Simulation summary

With SevenNet-l3i5 (machine-learned potential), we obtain for Mg2ZrTiO6 in Fm-3m a lowest optical phonon at the zone centre (negative if imaginary) of -299.3 cm⁻¹. With SevenNet-0 (machine-learned potential), we obtain for HfTaN2 in P-6m2 (at 6 GPa) a lowest optical phonon at the zone centre (negative if imaginary) of 103.6 cm⁻¹. Calculations on InN in F4̄3m, no. 216 (ε_[110] = +3%, uniaxial) with DFT-PBE yield a lowest optical phonon at the zone centre (negative if imaginary) of 418.7 cm⁻¹. With DFT-PBEsol, we obtain for Li2PtF6 in P42/mnm (+1% biaxial strain in the (001) plane) a lowest optical phonon at the zone centre (negative if imaginary) of 53.72 cm⁻¹, a mean electronic relative permittivity of 2.681, a long-wavelength refractive index (mean over directions) of 1.637 and a birefringence (extraordinary less ordinary index) of 0.064. Experiment gives unstrained Li2PtF6 (P42/mnm) a refractive index of 1.566 (single crystal, least principal value). Calculations on CuMg in Pm3̄m, no. 221 (applied [001]–[110] shear of +0.75%) with EAM (force field) yield a lowest optical phonon at the zone centre (negative if imaginary) of 256.1 cm⁻¹. Calculations on ordered Sn₀.₁Si₀.₄Ge₀.₅ in R3m, no. 160 with MACE-MPA-0 (machine-learned potential) yield a lowest optical phonon at the zone centre (negative if imaginary) of 44.14 cm⁻¹. Calculations on Ta₃W₄ in R3, no. 146 with EAM (force field) yield a lowest optical phonon at the zone centre (negative if imaginary) of 89.11 cm⁻¹. Calculations on ordered Sc₀.₅Ga₀.₅N in R3̄m, no. 166 with DFT-PBE yield a lowest optical phonon at the zone centre (negative if imaginary) of 124.6 cm⁻¹, a mean electronic relative permittivity of 9.075, a long-wavelength refractive index (mean over directions) of 3.013 and a birefringence (extraordinary less ordinary index) of -0.057. With Stillinger-Weber (force field), we obtain for Cd2Zn6S7Se in P3m1 a lowest optical phonon at the zone centre (negative if imaginary) of 31.35 cm⁻¹. With DFT (LDA), we obtain for CdSSeZn in P3m1, no. 156 (ε_[0001] = +3.6%, uniaxial) a lowest optical phonon at the zone centre (negative if imaginary) of 48.76 cm⁻¹. With PET-MAD-S 1.6 (machine-learned potential), we obtain for C₆Si₃TaV₂ in P3m1, no. 156 a lowest optical phonon at the zone centre (negative if imaginary) of 76.87 cm⁻¹. With PET-MAD-S 1.6 (machine-learned potential), we obtain for Al₂GaH₉ in P3̄m1, no. 164 a lowest optical phonon at the zone centre (negative if imaginary) of 204.4 cm⁻¹.